Se (space group P2$_1$2$_1$2$_1$, no. 19), neutral interstitial Li ($\mathrm{Li_{i}}$), 32-atom host supercell, chemical potentials taken from the elemental phases | DFT-r2SCAN (remark: doubtful: it includes the strain energy of another functional's geometry) | formation energy E$_f$ -1.2 eV
H$_6$CdI$_2$C$_2$N$_2$O$_2$ (space group P$\bar{1}$, no. 2), neutral interstitial Ar ($\mathrm{Ar_{i}}$), 30-atom host supercell, chemical potentials taken from the elemental phases | rev-vdW-DF2 | formation energy E$_f$ 1.0 eV
Y$_2$Ir$_3$PtSi$_4$ (space group P$\bar{4}$m2, no. 115), neutral Ir vacancy ($\mathrm{V_{Ir}}$) (4-fold site), 30-atom host supercell, chemical potentials taken from the elemental phases | DFT-PBEsol | formation energy E$_f$ 2.1 eV
HfSeTe (space group C2/m, no. 12), neutral Hf interstitial ($\mathrm{Hf_{i}}$), 36-atom host supercell, chemical potentials taken from the elemental phases | DFT-r2SCAN (remark: doubtful: it includes the strain energy of another functional's geometry) | formation energy E$_f$ -0.3 eV
Sr$_2$CaPt$_8$Pd (space group C2/m, no. 12), neutral Sr interstitial ($\mathrm{Sr_{i}}$), 36-atom host supercell, chemical potentials taken from the elemental phases | DFT-r2SCAN | formation energy E$_f$ 1.7 eV
Ba3Ta2TiO9 (space group P-3m1), neutral Ta vacancy, 45-atom cell, from the pure elements | PET-MAD-S 1.6 (machine-learned potential) | formation energy E$_f$ 0.1 eV
InGa$_3$Se$_3$S (space group R3m, no. 160), neutral Ga vacancy ($\mathrm{V_{Ga}}$) (next to 1 Ga and 3 Se), 32-atom host supercell, chemical potentials taken from the elemental phases | DFT (LDA) (remark: doubtful: it includes the strain energy of another functional's geometry) | formation energy E$_f$ 3.0 eV
SrPb$_2$O$_2$Cl$_2$ (space group C2/m, no. 12), neutral Pb vacancy ($\mathrm{V_{Pb}}$), 28-atom host supercell, chemical potentials taken from the elemental phases | rSCAN (remark: doubtful: it includes the strain energy of another functional's geometry) | formation energy E$_f$ 4.8 eV
Ag$_3$VS$_3$Se (space group R3m, no. 160), neutral Ag interstitial ($\mathrm{Ag_{i}}$), 32-atom host supercell, chemical potentials taken from the elemental phases | DFT-r2SCAN (remark: doubtful: it includes the strain energy of another functional's geometry) | formation energy E$_f$ 0.8 eV
RaCd$_2$P$_2$ (space group I4/mmm, no. 139), neutral Cd interstitial ($\mathrm{Cd_{i}}$), 25-atom host supercell, chemical potentials taken from the elemental phases | DFT-HSE06 (remark: doubtful: it includes the strain energy of another functional's geometry) | formation energy E$_f$ 4.1 eV
Pt5S4Se6 (space group P3m1), neutral Se-on-Pt antisite (site 2 of 5), 60-atom cell, from the pure elements | r2SCAN+D3(BJ) | formation energy E$_f$ 2.1 eV
Sc6InN7 (space group R-3), neutral O interstitial, 28-atom cell, from the pure elements | rSCAN (remark: doubtful: it includes the strain energy of another functional's geometry) | formation energy E$_f$ 0.9 eV